First-principles data

| Compound | Symmetry | Functional | Remark | Calculated band gap minus the self-trapped hole level depth [eV] |
|---|---|---|---|---|
| glaserite-type V2TmK3O8 | - | derived from HSE06, and from the study of self-trapping (r2SCAN, with the carrier's self-interaction removed) | 4f levels left out | 3.10 |
| KNaBa2V2O8 | P-3m1 | derived from HSE06, and from the study of self-trapping (r2SCAN, with the carrier's self-interaction removed) | - | 3.01 |
| CsTcO$_{4}$ (cesium pertechnetate) | No. 62 | derived from HSE06, and from the study of self-trapping (r2SCAN, with the carrier's self-interaction removed) | - | 2.67 |
| scheelite-type potassium pertechnetate | - | derived from HSE06, and from the study of self-trapping (r2SCAN, with the carrier's self-interaction removed) | - | 2.64 |